cubic indium arsenide (space group #216), under biaxial strain of +1.2% in the (111) plane by PW91 (remark: doubtful: it includes the strain energy of another functional's geometry) → strain energy -3.674 meV atom⁻¹
titanium nitride Ti8N5 (space group #115), under biaxial strain of +1.5% in the (100) plane by PET-MAD-S 1.6 (machine-learned potential) → strain energy 6.699 meV atom⁻¹, half-trace of the in-plane stress tensor (compression negative) 6.026 GPa
SnSi5Ge6 (space group #25), ε_[100] = -1%, uniaxial by GGA-PBEsol → strain energy 0.983 meV atom⁻¹, axial stress under uniaxial loading (tensile positive) -1.354 GPa
ordered Cd0.8Zn0.2Te (space group #44), under biaxial strain of -3% in the (001) plane by PET-OMAD-S (machine-learned potential) → strain energy 8.278 meV atom⁻¹, half-trace of the in-plane stress tensor (compression negative) -1.340 GPa
palladium nickel silicide PdNi3Si4 (space group #6), under biaxial strain of +1% in the (100) plane by GGA-PBE (remark: doubtful) → strain energy 1.243 meV atom⁻¹
Sn2ZrPtS4Se4, sheet, +3% uniaxial strain in its plane, at right angles to a shortest lattice vector by GGA-PBEsol → strain energy 7.033 meV atom⁻¹, σ_2D (uniaxial, tensile positive) 1.897 N/m
ordered Hf0.5Zr0.5O2 (space group #7), ε_[010] = +0.8%, uniaxial by MACE-MPA-0 (machine-learned potential) → strain energy 0.640 meV atom⁻¹, axial stress under uniaxial loading (tensile positive) 2.204 GPa
Ti2PtPdSi2 (space group Pmn21), +2.4% uniaxial strain along [001] by PET-OMat-S (machine-learned potential) → strain energy 6.084 meV atom⁻¹, axial stress under uniaxial loading (tensile positive) 5.307 GPa
ordered Hg0.5Zn0.5Se (space group #156), ε_[0001] = -2%, uniaxial by GGA-PBEsol → strain energy 2.678 meV atom⁻¹, axial stress under uniaxial loading (tensile positive) -1.613 GPa
LaCo2As2 (space group I4/mmm), +3% biaxial strain in the (001) plane, other dimensions held by LDA (remark: doubtful: it includes the strain energy of another functional's geometry) → strain energy 48.30 meV atom⁻¹
Ta2TiC3 (space group P-3m1), -1.5% biaxial strain in the (11-20) plane by SevenNet-l3i5 (machine-learned potential) → strain energy 8.591 meV atom⁻¹, half-trace of the in-plane stress tensor (compression negative) -8.551 GPa
SnGe2SiO8 (space group Imm2), +3% biaxial strain in the (100) plane, other dimensions held by rigid-ion Morse (force field) → strain energy 25.71 meV atom⁻¹, half-trace of the in-plane stress tensor (compression negative) 11.94 GPa